Calculated properties

According to ωB97M-V//r2SCAN+rVV10, the reaction O-H* + TaCl5 → O-TaCl4* + HCl on amorphous SiO2 with a methylated surface, used as a model of SiOCH, having 2.8 Si-CH3 and 1.4 OH per square nanometer (1.45 nm² of surface per supercell) (remark: r2SCAN+rVV10 missed its lab check on barriers; one patch of a glass that a learned potential made; the slab may have a lower form) has a transition-state energy relative to the adsorbed state of 0.76 eV and a ΔETS (vs. separated reactants) of -0.30 eV.
According to r2SCAN+rVV10, the reaction SiH3Cl(g) → SiH3* + Cl* (dissociative adsorption; the two halves go to facing atoms of two dimer rows) at whichever two nearby dimer atoms give the lowest path (bare Si and bare Si) on clean Si(001)-(2×1) (slab model with a 2.36 nm² lateral cell) (remark: this method missed its lab check on barriers; a state with two lone dangling bonds may have a lower, spin-polarized form; no saddle was found; the barrier from the intact adsorbed state is unknown) has an energy barrier measured from the start of the path of 0.00 eV.